First-principles data

Ge1 Si1 Sn1 in C2/m, #12, -0.8% (100) biaxial strain by DFT-HSE06 → theoretical Eg^dir 0.890 eV, energy difference ΔE with respect to the unstrained lattice 1.567 meV atom⁻¹, half-trace of the in-plane stress tensor (compression negative) -1.245 GPa
Mg1 Pd2 Y1 in Fm-3m, #225, keeping the MgYAu2 lattice by LAK → theoretical band gap 0.00 eV